Computed values

At the level of a mean-field microkinetic model on optB88-vdW//rev-vdW-DF2 (worse than guessing on published processes), thermal atomic layer deposition of rhodium on the Rh(111) surface from Rh(Me-amd)(CO)2 and H2O (doses: 10 Pa for 2 s then 100 Pa for 10 s, with 5 s purges, Me-amd: N,N'-dimethylacetamidinate) (remark: this model missed its lab check; the model has no sink for the precursor's carbon, so any that stays limits growth; no growth of Rh, with solid C favoured; that may be false, as this functional puts deposition too far uphill) shows a net growth per cycle (GPC) of Rh at 200 °C of 0.014 atoms/nm².